Calculated properties

According to LDA, NbAg2LiSe4 in No. 111 has an electron effective mass of 1.02 electron masses.
At the r2SCAN level, PbCa3Sr3S8 in No. 166 (remark: doubtful) shows a hole mass (harmonic mean over directions) of 0.554 m_e.
At the r2SCAN+SOC level, Ru2Mo in No. 139 shows a density of states within about 0.2 eV of the Fermi level of 1.231 states/eV per atom and a mean Fermi velocity of 4.356 10⁵ m/s.
According to DD-r2SCANH, GaAlIn4N6 in No. 6 (+1% [100] uniaxial strain) has a calculated smallest direct gap of 1.404 eV.
At the PBEsol level, MgCd5STe5 in No. 156 shows an electron effective mass of 0.09 electron masses.
At the PBEsol level, Al3CuLa2CaGe2 in No. 38 shows a volume of 21.3 Å³ per atom.
At the PBEsol level, ordered In0.5Al0.5Sb in No. 156 (under biaxial strain of -0.75% in the (0001) plane) shows a calculated smallest direct gap of 0.419 eV.
At the PET-OMat-S+D3(BJ) (machine-learned potential) level, Al2In2SbAs3 in No. 8 shows a shear modulus (Hill average) of 29.08 GPa, a Young's modulus (Hill average) of 74.75 GPa, a Poisson's ratio (Hill average) of 0.285, a Vickers hardness (empirical estimate) of 4.391 GPa, a longitudinal speed of sound in a polycrystal of 4.466 km/s and a transverse speed of sound in a polycrystal of 2.447 km/s.